First-principles data

Task: estimate the PBEsol on HSE06 geometries result for a hydrogen interstitial adjacent to zirconium replacing hafnium (H_i–Zr_Hf) in baddeleyite-type hafnium oxide (charge 0, spin 1/2, about C1 symmetry, nucleus: O with 3 Hf at 2.13 to 2.26 Å and 1 Zr at 2.17 Å, 2.17 Å from the atom with the most spin) (remark: this charge is never the stable one; the sign means little, as η is near 1).
Answer: nuclear quadrupole coupling constant of ¹⁷O 0.47 MHz